According to r²SCAN+rVV10, Rb4Sm3PuS8 (R-3m) has an electron effective mass of 9.20 m0.

According to r²SCAN+U, MgCoCr₄O₈ (F4̄3m) has an electron effective mass of 2.70 m0.

At the DFT (r2SCAN) level, Ag₂ZnSiO₄ (Pc) shows an electron effective mass of 0.36 m0.

At the r²SCAN+rVV10 level, Sn₂OF₂ (C2/m) shows an electron effective mass of 0.73 m0.